{"compound": "thermal ALD of NbSi2 on Si-terminated NbSi2(10-12) from Nb(N(CH3)2)5, then SiH2Cl2", "system": "doses: 10 Pa for 2 s then 100 Pa for 10 s, with 5 s purges", "method": "a mean-field microkinetic model on rev-vdW-DF2 (worse than guessing on published processes)", "remark": "this model missed its lab check; growth from the precursor alone may be false; the model has no sink for the precursor's carbon, so any that stays limits growth; some by-products' volatility is assumed; whether it grows is reversed if a metal atom can join or leave the film with one halogen; saturation is unsure, as dense layers rebuild the surface; no growth of NbSi2, with solid Si3N4 favoured; that may be false, as this functional puts deposition too far uphill", "net Nb growth per cycle (200 °C) [atoms/nm²]": 0.00, "net Si growth per cycle (200 °C) [atoms/nm²]": 0.00}